| crystal | symmetry | case | theory | remark | result |
|---|---|---|---|---|---|
| P42/nmc tetragonal ZrO2, Pr on 18.8% of cation sites, compensating O vacancies on 4.69% of O sites | - | fully relaxed Zr26Pr6O61 supercell, one special quasi-random structure | r2SCAN+rVV10 | the tetragonal cell is distorted, and is tetragonal only on average; nearer to cubic than to tetragonal | mean Z* of Pr 4.16 e; mean Z* of Zr 5.39 e; mean Z* of O -2.71 e |
| oxidative attack of the ClO⁻ ion in water on the Si–Si bond of SiF2-Si at a (100)-type edge of the hydrogen-terminated Si10 cage model of silicon | - | one-step oxidation pathway at c_etchant = 1 M, model with 3 additional explicit H₂O | PBE0-D3(BJ)/SMD//B3LYP-D4 | this method missed its lab check; rough, as its top isn't a saddle; only the oxidant's O transfer was searched, and its Cl transfer may be much faster | largest free energy barrier at 25 °C measured from the reactants or any preceding minimum 44.5 kJ mol⁻¹; log10 of the per-bond transition state theory rate in s⁻¹ at 25 °C in 1 M etchant 5.0 |
| hydroxylated α-Al2O3(0001), with 15.3 bridging OH per nm² | - | reaction O-H* + (O)2Ti(OiPr)2* → (O)3Ti(OiPr)* + iPrOH (later ligand exchange; following O-H* + Ti(OiPr)4 → O-Ti(OiPr)3* + iPrOH and then O-H* + O-Ti(OiPr)3* → (O)2Ti(OiPr)2* + iPrOH; the grafted Ti is bonded to two O and one OH of the surface), slab area 1.37 nm² per cell | transition-state theory on HSE06-D3(BJ)//r2SCAN+rVV10 | r2SCAN+rVV10 missed its lab check on barriers; the products lie above the transition state | log10 of the forward rate constant in s⁻¹ from the reactant state at 100 °C 9.0; log10 of the forward rate constant in s⁻¹ from the reactant state at 200 °C 9.8; log10 of the forward rate constant in s⁻¹ from the reactant state at 300 °C 10.4; log10 of the forward rate constant in s⁻¹ from the reactant state at 400 °C 10.7 |
| clean Mo(110) | - | C atom (in C14H20HfO; bonded to H, 2 C and Hf, and to Mo of the surface) of reacted Hf(MeCp)2Me(OMe) (rearranged), surface concentration Γ = 0.65 nm⁻² | r2SCAN ΔSCF on r2SCAN+rVV10 geometries | its lab check passed, but had no case like this; other products may be lower | C 1s core-level binding energy (CLBE, Fermi-level reference, aligned to one measured peak) 284.56 eV |
| short-circuited metal-insulator-metal stack (metal: Mo(110), insulator: wurtzite Al0.67Sc0.33N(0001)) | - | 8 cation planes thick, ordered alloy with zigzag chains of the rarer cation, bcc Mo strained to fit the film, abrupt single-domain model, with Nb in place of the metal of the electrode's first plane at its top interface, polarized away from the top interface | PBEsol with a finer k-mesh on r2SCAN+rVV10 geometries | the same calculation in HSE06 missed its lab check | electron barrier Φe at the interface with negative bound polarization charge 0.49 eV; Schottky barrier for electrons ΦBn (P toward the contact) 1.19 eV; Φp (P pointing away from the interface) 2.38 eV; hole Schottky barrier height with polarization pointing toward the interface 1.69 eV |
| Si0.5Ge0.5(100)-(2×1), with one Cl on each dimer atom | - | etch step (*Ge)(*Si)(*SiCl)GeCl + Cl(g) → (*Si)(*SiCl)GeCl2 + *Ge• (Cl• breaking the Ge-Ge back bond), at a site where one Ge atom starts bonded to Cl at 2.16, Si at 2.41, Si at 2.47, Ge at 2.44 Å, 1.22 nm² cell | r2SCAN+rVV10 | one random arrangement of the alloy; without the halogen atom's spin-orbit coupling | ΔZPE_ads (before reaction) 0.01 eV |
| Al(C2H5)3_ads → Al(C2H5)2_ads + C2H5_ads on the Al/Co-terminated (110) face of CoAl (areal density of preadsorbed Co = 17.6 nm⁻²) | - | cell cross-section 0.91 nm^2 | harmonic transition-state theory on optB88-vdW//rev-vdW-DF2 | the same calculation in rev-vdW-DF2 missed its lab check on clean surfaces' barriers; an adsorbed state may be short-lived; it may split as it lands; the barrier may be far too high, as the path may not begin at the reactant's lowest pose; the barrier may be far too high, as the top wasn't joined to the reactant; the barrier may be too low, as DFT didn't follow the whole path; no saddle, as the path falls straight to the products; may be too fast, as any rise to the separated fragments isn't counted | log10 of the forward rate constant in s⁻¹ at 200 °C 2.1; log10 of the forward rate constant in s⁻¹ at 300 °C 3.7; log10 of the forward rate constant in s⁻¹ at 400 °C 4.8 |
| the reaction Ru(C6H6)(chd)* → Ru(chd)* + C6H6* on Al-terminated RuAl(100) precovered with 1.9 CH3CH(CH2)CH3 per nm² | - | 1.61 nm² cell, chd: 1,3-cyclohexadiene | r2SCAN+rVV10//rev-vdW-DF2 | the same calculation in rev-vdW-DF2 missed its lab check on clean surfaces' barriers; only an estimate, as no saddle converged; it binds differently on the clean surface; the clean surface's value is doubtful | ETS(covered) − ETS(clean), both relative to the gas phase -0.35 eV |
| solid Zr(C15H28N3)(NMe2)3 (C15H28N3 has SMILES CN(C)C(=NC1CCCCC1)[N-]C1CCCCC1) | - | molecular crystal, space group P21/c, 4 formula units per primitive cell, hypothetical packing copied from the Ti analogue | rev-vdW-DF2 | - | ρ_calc 1.260 g/cm^3; length of the unique-axis lattice vector 11.127 angstrom |
| amorphous In-Ga oxide (In:Ga = 2:1) | - | Ga atom (bonded to 4 O; to 5 O without the defect; 2.59 Å from the defect) at an O vacancy (charge +2; the missing O was bonded to 1 In and 2 Ga; nearest metals Ga at 2.6 Å, In at 2.7 Å, In at 2.9 Å, Ga at 2.9 Å and Ga at 3.5 Å) | DFT-r2SCAN | such values missed their lab check; a learned potential made the glass; includes a lasting rearrangement of the glass | ⁷¹Ga quadrupole coupling constant (C_Q) 14.9 MHz; asymmetry ηQ of the quadrupole coupling tensor 0.61 |
| silicon dangling bond with two Si neighbors and one O neighbor, near the interface between Si(001) and HfO2 | - | 0.4 Å into the Si from interface 1, the upper (001) face of Si against HfO2, total charge 0, reaction: Si• + HCl → Si-Cl + H | DFT-r2SCAN | one path at one site in one model; the released atom ends up bonded, not free; the start was held apart, and is no minimum; not checked against measurements | energy of the initial state with respect to the neutral dangling bond plus free HCl 0.99 eV |
| clean GaN(10-10) | - | reaction PH3(g) → PH2* + H* (dissociative adsorption; PH2 goes to the Ga atom and H to the N atom) at two bonded surface atoms (bare Ga and bare N), 1.32 nm² cell | rev-vdW-DF2//r2SCAN+rVV10 | not checked against measurements | binding energy before reaction (negative if bound) -0.92 eV; energy change on going from the separated reactants to the product -2.19 eV |
| hexagonal La2O3 | P-3m1 | Sb on La's site, net spin 0 μB at charge 0 and 1 μB at charge -1 | DD-r2SCAN | one charge is never the lowest (negative U); the host also self-traps holes; such values missed their lab check | emission FWHM at 0 K for hole capture in charge state -1 0.48 eV |
| vitreous In2O3 | - | reaction In-O + NH3 → In-NH2 + H-O of one molecule with one In-O bond, one representative bond of length 2.15 Å between the attacked In (bound to 5 O) and the departing O (bound to 4 In, at 99°, 102° and 107° to the bond) | rev-vdW-DF2 on r2SCAN+rVV10 geometries | not checked against measurements; a learned potential made the glass; other bonds change too; the search is unsure in glasses with a metal | ΔE(free molecule + empty glass → pre-reaction complex) 2.77 eV |
| amorphous In-Ga-Zn oxide (In:Ga:Zn = 3:1:1) | - | O atom (bonded to 3 In at 2.08 to 2.13 Å) (the higher in coupling of 2 such), defect-free, quenched sample 8 | DFT-r2SCAN | such values missed their lab check; a learned potential made the glass | ¹⁷O C_Q 5.44 MHz; asymmetry ηQ of the quadrupole coupling tensor 0.49 |
| a-Si3N4 with 4.3 NH2/nm² and 4.3 NH/nm² | - | etch step (*N)2SiF2 + HF(g) + H2O(g) → (*N)SiF3 + *NH + H2O(g) (HF breaking the Si-N back bond, with H2O as the proton's relay; once the site has reacted with 1 HF), central Si with r(Si–F) = 1.59, 1.60 Å and r(Si–N) = 1.71, 1.73 Å before reaction, scissile bond 1.71 Å, A_cell = 1.16 nm² | transition-state theory on HSE06-D3(BJ)//r2SCAN+rVV10 | r2SCAN+rVV10 missed its lab check on barriers; a proton is already shared or passed in the adsorbed state; its edge-sharing tetrahedra may be unusually reactive; one patch of a glass that a learned potential made; one site of one small amorphous model; the surface is metastable, as it has a lower form | log10 of the elementary-step rate constant in s⁻¹ from the adsorbed state at T = 25 °C -11.3; log10 of the elementary-step rate constant in s⁻¹ from the adsorbed state at T = 250 °C -1.1; log10 of the elementary-step rate constant in s⁻¹ from the adsorbed state at T = 600 °C 4.4 |
| reaction AlH3(N(CH3)3)* → AlH2(N(CH3)3)* + H* on Al-terminated γ-TiAl(110) precovered with 8.8 Cl per nm² | - | cell cross-section 1.37 nm^2 | rev-vdW-DF2 | this method missed its lab check on clean surfaces' barriers; the layer has a lower arrangement that the search missed; the surface itself rearranges; counts from the reactant's rearranged layer; the search may have missed a lower arrangement of the layer; may include a further rebuilding of the surface; the layer is metastable; no saddle, as the path falls straight to the products | apparent barrier along the proposed path, referenced to the gas-phase reactant -1.74 eV |
| amorphous GaZnO_x (Ga/Zn = 1/1) | - | Ga atom (bonded to 4 O; 3.42 Å from the defect) at interstitial H (charge -1; as a hydroxyl; nearest metals Zn at 2.4 Å, Zn at 2.4 Å, Zn at 2.6 Å, Zn at 2.7 Å and Zn at 3.2 Å) | HSE06 on r2SCAN geometries | such values missed their lab check; a learned potential made the glass; metals trap two of the electrons; includes a lasting rearrangement of the glass | ⁷¹Ga quadrupole coupling constant (C_Q) 16.7 MHz |
| polar Pca2₁ phase of Hf0.25Zr0.75O2 with 6.25 cat.% Si | - | fully relaxed (zero stress), one Zr23Hf7Si2O64 SQS realization, single ferroelectric domain, Voigt axes 1 ∥ long lattice vector and 3 ∥ P counted from fluorite | DFT (LDA) | not checked against measurements; a more distorted form of the stress-free polar phase is lower | elastic constant C44 75 GPa; elastic constant C55 55 GPa; elastic constant C66 100 GPa |
| the reaction SiH4* + Cl* → SiH3* + HCl* on Ni-terminated δ-Ni2Si(100) (axes b < a < c) precovered with 5.7 Cl per nm² | - | 1.05 nm² cell | optB88-vdW//rev-vdW-DF2 | the same calculation in rev-vdW-DF2 missed its lab check on clean surfaces' barriers; the barrier may be too high, as the path starts above the reactants' lowest state | Ea relative to separately adsorbed reactants 1.57 eV; ETS(covered) − ETS(clean), both relative to the gas phase 1.09 eV |
| MgZnO2(Pmc21):Nb_Zn 12.5%, 2.6×10²¹ cm⁻³ | - | long-range-ordered alloy, q = 0 dopant with periodic images, r2SCAN lattice of the undoped host, site point group m, no SOC | LAK on r2SCAN geometries | not checked against measurements; the host is distorted throughout the cell; another form is close in energy, and other methods may prefer it; the conduction band edge is ill-defined | doping-induced shift of the lowest level of the split conduction band edge (minority spin) -0.846 eV; minority-spin CB edge spectral weight in the lowest split component 53 %; doping-induced conduction-band-edge shift ΔEc for the second-lowest split component (minority spin) 1.326 eV; spectral weight of the second-lowest minority-spin level derived from the conduction-band edge 33 % |
| gaseous SnCl2(NMe2) | - | name: dichloro(dimethylamido)tin | binary-encounter-Bethe (BEB) theory on Hartree-Fock orbitals with an ωB97M-V threshold | this method missed its lab check; its ionization threshold is unsure | peak electron-impact total ionization cross section (TICS) 17.6 Å² |
| amorphous In-Ga oxide (In:Ga = 1:2) | - | O atom (bonded to 3 Ga; 2.46 Å from the defect) at interstitial H (charge -1; as a hydroxyl; nearest metals Ga at 2.3 Å, Ga at 2.4 Å, Ga at 2.6 Å, Ga at 3.0 Å and In at 3.3 Å) | HSE06 on r2SCAN geometries | such values missed their lab check; a learned potential made the glass; metals trap two of the electrons, and in HSE06 such forms are almost never as stable as charge +1 | ¹⁷O C_Q 6.91 MHz |
| O vacancy with added 2 H near the interface of amorphous Al2O3 on SnO(001) | - | within SnO, 2.7 Å from interface no. 1 | HISS | one site in one model; includes a wider rearrangement of the stack; a lower state of another sort isn't counted; the passivant doesn't stay bonded at the defect; not checked against measurements | energy required to remove 2 H as free atoms, with the charge staying at +2 4.16 eV; binding energy relative to 2 atomic H (positive if bound), EF = 0 at the SnO VBM 4.45 eV; binding energy relative to 2 free H atoms (positive if bound), Fermi level at mid-gap of SnO 4.25 eV; binding energy vs. 2 free H atoms (bound if > 0), Fermi energy at the conduction-band minimum of SnO 4.16 eV |